r2SCAN gives BeO4Y2 [#62] a density of 4.58 g/cm³, an energy above competing phases of 29 meV/atom and a cohesive energy of 6.93 eV/atom.